TbCo2Ge2 [I4/mmm] | r2SCAN meta-GGA | orbital-resolved DOS at EF for Tb 5d (eV⁻¹ per Tb atom): 0.49 | orbital-resolved DOS at EF for Co 3d (eV⁻¹ per Co atom): 0.69 | orbital-resolved DOS at EF for Ge 4s (eV⁻¹ per Ge atom): 0.026 | orbital-resolved DOS at EF for Ge 4p (eV⁻¹ per Ge atom): 0.20
Mg4RhBi [C2/c] | r2SCAN meta-GGA | orbital-resolved DOS at EF for Rh 4d (eV⁻¹ per Rh atom): 0.35 | orbital-resolved DOS at EF for Bi 6s (eV⁻¹ per Bi atom): 0.017 | orbital-resolved DOS at EF for Bi 6p (eV⁻¹ per Bi atom): 0.30
CaInBi2 [P4/mmm] | r2SCAN+rVV10 | orbital-resolved DOS at EF for Ca 3d (eV⁻¹ per Ca atom): 0.23 | orbital-resolved DOS at EF for In 5s (eV⁻¹ per In atom): 0.14 | orbital-resolved DOS at EF for In 5p (eV⁻¹ per In atom): 0.21 | orbital-resolved DOS at EF for Bi 6s (eV⁻¹ per Bi atom): 0.030 | orbital-resolved DOS at EF for Bi 6p (eV⁻¹ per Bi atom): 0.44
YZrPd6 [P4/mmm] | r2SCAN meta-GGA | orbital-resolved DOS at EF for Y 4d (eV⁻¹ per Y atom): 0.22 | orbital-resolved DOS at EF for Zr 4d (eV⁻¹ per Zr atom): 0.37 | orbital-resolved DOS at EF for Pd 4d (eV⁻¹ per Pd atom): 0.037
YAm6O12 [R-3] | r2SCAN meta-GGA | orbital-resolved DOS at EF for Y 4d (eV⁻¹ per Y atom): 0.025 | orbital-resolved DOS at EF for Am 6d (eV⁻¹ per Am atom): 0.044 | orbital-resolved DOS at EF for Am 5f (eV⁻¹ per Am atom): 1.36 | orbital-resolved DOS at EF for O 2p (eV⁻¹ per O atom): 0.16
SrPd3Ga2 [P6/mmm] | r2SCAN meta-GGA | orbital-resolved DOS at EF for Sr 4d (eV⁻¹ per Sr atom): 0.13 | orbital-resolved DOS at EF for Pd 4d (eV⁻¹ per Pd atom): 0.10 | orbital-resolved DOS at EF for Ga 4s (eV⁻¹ per Ga atom): 0.034 | orbital-resolved DOS at EF for Ga 4p (eV⁻¹ per Ga atom): 0.26
Ag3HfF8 [Pm-3m] | r2SCAN meta-GGA | orbital-resolved DOS at EF for Ag 4d (eV⁻¹ per Ag atom): 2.10 | orbital-resolved DOS at EF for Hf 5d (eV⁻¹ per Hf atom): 0.042 | orbital-resolved DOS at EF for F 2p (eV⁻¹ per F atom): 0.25
WGaAl4 [P6_322] | r2SCAN meta-GGA | orbital-resolved DOS at EF for W 5d (eV⁻¹ per W atom): 0.37 | orbital-resolved DOS at EF for Ga 4s (eV⁻¹ per Ga atom): 0.018 | orbital-resolved DOS at EF for Ga 4p (eV⁻¹ per Ga atom): 0.090 | orbital-resolved DOS at EF for Al 3p (eV⁻¹ per Al atom): 0.054
Mn3SnC [Pm-3m] | r2SCAN meta-GGA | orbital-resolved DOS at EF for Mn 3d (eV⁻¹ per Mn atom): 0.99 | orbital-resolved DOS at EF for Sn 5s (eV⁻¹ per Sn atom): 0.024 | orbital-resolved DOS at EF for Sn 5p (eV⁻¹ per Sn atom): 0.39 | orbital-resolved DOS at EF for C 2p (eV⁻¹ per C atom): 0.15
La5Au3 [P6_3/mcm] | r2SCAN meta-GGA | orbital-resolved DOS at EF for La 5d (eV⁻¹ per La atom): 1.09 | orbital-resolved DOS at EF for La 4f (eV⁻¹ per La atom): 0.12 | orbital-resolved DOS at EF for Au 5d (eV⁻¹ per Au atom): 0.084
HfBeB [P-6m2] | r2SCAN meta-GGA | orbital-resolved DOS at EF for Hf 5d (eV⁻¹ per Hf atom): 0.57 | orbital-resolved DOS at EF for B 2p (eV⁻¹ per B atom): 0.18
NiAuGe2 [P-3m1] | r2SCAN meta-GGA | orbital-resolved DOS at EF for Ni 3d (eV⁻¹ per Ni atom): 0.51 | orbital-resolved DOS at EF for Au 5d (eV⁻¹ per Au atom): 0.16 | orbital-resolved DOS at EF for Ge 4s (eV⁻¹ per Ge atom): 0.067 | orbital-resolved DOS at EF for Ge 4p (eV⁻¹ per Ge atom): 0.37
ZrMn2C2 [P-3m1] | r2SCAN meta-GGA | orbital-resolved DOS at EF for Zr 4d (eV⁻¹ per Zr atom): 0.27 | orbital-resolved DOS at EF for Mn 3d (eV⁻¹ per Mn atom): 0.62 | orbital-resolved DOS at EF for C 2p (eV⁻¹ per C atom): 0.12
HfCrAl6 [P4/mmm] | r2SCAN meta-GGA | orbital-resolved DOS at EF for Hf 5d (eV⁻¹ per Hf atom): 0.48 | orbital-resolved DOS at EF for Cr 3d (eV⁻¹ per Cr atom): 0.39 | orbital-resolved DOS at EF for Al 3p (eV⁻¹ per Al atom): 0.12
SrLa3Fe4O12 [Pm] | r2SCAN+U | orbital-resolved DOS at EF for Sr 4d (eV⁻¹ per Sr atom): 0.004 | orbital-resolved DOS at EF for La 5d (eV⁻¹ per La atom): 0.006 | orbital-resolved DOS at EF for La 4f (eV⁻¹ per La atom): 0.004 | orbital-resolved DOS at EF for Fe 3d (eV⁻¹ per Fe atom): 0.17 | orbital-resolved DOS at EF for O 2p (eV⁻¹ per O atom): 0.14
Ti4AuAlC2 [P-6m2] | r2SCAN meta-GGA | orbital-resolved DOS at EF for Ti 3d (eV⁻¹ per Ti atom): 0.90 | orbital-resolved DOS at EF for Au 5d (eV⁻¹ per Au atom): 0.076 | orbital-resolved DOS at EF for Al 3p (eV⁻¹ per Al atom): 0.15 | orbital-resolved DOS at EF for C 2p (eV⁻¹ per C atom): 0.069
SrNbIr [P4/nmm] | r2SCAN meta-GGA | orbital-resolved DOS at EF for Sr 4d (eV⁻¹ per Sr atom): 0.52 | orbital-resolved DOS at EF for Nb 4d (eV⁻¹ per Nb atom): 0.89 | orbital-resolved DOS at EF for Ir 5d (eV⁻¹ per Ir atom): 0.26
Y2Pt4ZnAl3 [P-4m2] | r2SCAN meta-GGA | orbital-resolved DOS at EF for Y 4d (eV⁻¹ per Y atom): 0.79 | orbital-resolved DOS at EF for Pt 5d (eV⁻¹ per Pt atom): 0.20 | orbital-resolved DOS at EF for Zn 3d (eV⁻¹ per Zn atom): 0.014 | orbital-resolved DOS at EF for Al 3p (eV⁻¹ per Al atom): 0.46
ZrCoCu [Cmcm] | r2SCAN meta-GGA | orbital-resolved DOS at EF for Zr 4d (eV⁻¹ per Zr atom): 0.89 | orbital-resolved DOS at EF for Co 3d (eV⁻¹ per Co atom): 0.64 | orbital-resolved DOS at EF for Cu 3d (eV⁻¹ per Cu atom): 0.18
BaCo4Sn12 [Im-3] | r2SCAN meta-GGA | orbital-resolved DOS at EF for Ba 5d (eV⁻¹ per Ba atom): 0.28 | orbital-resolved DOS at EF for Co 3d (eV⁻¹ per Co atom): 0.85 | orbital-resolved DOS at EF for Sn 5s (eV⁻¹ per Sn atom): 0.036 | orbital-resolved DOS at EF for Sn 5p (eV⁻¹ per Sn atom): 0.29
La3Pt4Cu2 [C2/m] | r2SCAN meta-GGA | orbital-resolved DOS at EF for La 5d (eV⁻¹ per La atom): 0.53 | orbital-resolved DOS at EF for La 4f (eV⁻¹ per La atom): 0.051 | orbital-resolved DOS at EF for Pt 5d (eV⁻¹ per Pt atom): 0.22 | orbital-resolved DOS at EF for Cu 3d (eV⁻¹ per Cu atom): 0.12
ScRu2Sn [P4/mmm] | r2SCAN meta-GGA | orbital-resolved DOS at EF for Sc 3d (eV⁻¹ per Sc atom): 0.23 | orbital-resolved DOS at EF for Ru 4d (eV⁻¹ per Ru atom): 0.55 | orbital-resolved DOS at EF for Sn 5s (eV⁻¹ per Sn atom): 0.017 | orbital-resolved DOS at EF for Sn 5p (eV⁻¹ per Sn atom): 0.16
Ti2MoCu [P4/mmm] | r2SCAN meta-GGA | orbital-resolved DOS at EF for Ti 3d (eV⁻¹ per Ti atom): 1.05 | orbital-resolved DOS at EF for Mo 4d (eV⁻¹ per Mo atom): 0.68 | orbital-resolved DOS at EF for Cu 3d (eV⁻¹ per Cu atom): 0.17
Ag4Zn5Al2 [P2/m] | r2SCAN meta-GGA | orbital-resolved DOS at EF for Ag 4d (eV⁻¹ per Ag atom): 0.042 | orbital-resolved DOS at EF for Zn 3d (eV⁻¹ per Zn atom): 0.005 | orbital-resolved DOS at EF for Al 3p (eV⁻¹ per Al atom): 0.28
Ho3AlC [Pm-3m] | r2SCAN meta-GGA | orbital-resolved DOS at EF for Ho 5d (eV⁻¹ per Ho atom): 0.13 | orbital-resolved DOS at EF for Al 3p (eV⁻¹ per Al atom): 0.080 | orbital-resolved DOS at EF for C 2p (eV⁻¹ per C atom): 0.025
Mg4Rh2CuAu [R-3m] | r2SCAN meta-GGA | orbital-resolved DOS at EF for Rh 4d (eV⁻¹ per Rh atom): 0.62 | orbital-resolved DOS at EF for Cu 3d (eV⁻¹ per Cu atom): 0.14 | orbital-resolved DOS at EF for Au 5d (eV⁻¹ per Au atom): 0.096
Ba8Au5F [I-4] | r2SCAN meta-GGA | orbital-resolved DOS at EF for Ba 5d (eV⁻¹ per Ba atom): 0.75 | orbital-resolved DOS at EF for Au 5d (eV⁻¹ per Au atom): 0.023 | orbital-resolved DOS at EF for F 2p (eV⁻¹ per F atom): 0.020
Ti4Co4Ge7 [I4/mmm] | r2SCAN meta-GGA | orbital-resolved DOS at EF for Ti 3d (eV⁻¹ per Ti atom): 0.99 | orbital-resolved DOS at EF for Co 3d (eV⁻¹ per Co atom): 0.78 | orbital-resolved DOS at EF for Ge 4s (eV⁻¹ per Ge atom): 0.016 | orbital-resolved DOS at EF for Ge 4p (eV⁻¹ per Ge atom): 0.14
CuSbSe [Pnma] | r2SCAN meta-GGA | orbital-resolved DOS at EF for Cu 3d (eV⁻¹ per Cu atom): 0.015 | orbital-resolved DOS at EF for Sb 5s (eV⁻¹ per Sb atom): 0.001 | orbital-resolved DOS at EF for Sb 5p (eV⁻¹ per Sb atom): 0.020 | orbital-resolved DOS at EF for Se 4p (eV⁻¹ per Se atom): 0.024
YPdZnGe2 [I-4m2] | r2SCAN meta-GGA | orbital-resolved DOS at EF for Y 4d (eV⁻¹ per Y atom): 0.37 | orbital-resolved DOS at EF for Pd 4d (eV⁻¹ per Pd atom): 0.13 | orbital-resolved DOS at EF for Zn 3d (eV⁻¹ per Zn atom): 0.008 | orbital-resolved DOS at EF for Ge 4s (eV⁻¹ per Ge atom): 0.019 | orbital-resolved DOS at EF for Ge 4p (eV⁻¹ per Ge atom): 0.17
ScMg2Ag [Cmcm] | r2SCAN meta-GGA | orbital-resolved DOS at EF for Sc 3d (eV⁻¹ per Sc atom): 1.53 | orbital-resolved DOS at EF for Ag 4d (eV⁻¹ per Ag atom): 0.032
CaRu2SiC [Cmcm] | r2SCAN meta-GGA | orbital-resolved DOS at EF for Ca 3d (eV⁻¹ per Ca atom): 0.31 | orbital-resolved DOS at EF for Ru 4d (eV⁻¹ per Ru atom): 1.02 | orbital-resolved DOS at EF for Si 3p (eV⁻¹ per Si atom): 0.40 | orbital-resolved DOS at EF for C 2p (eV⁻¹ per C atom): 0.22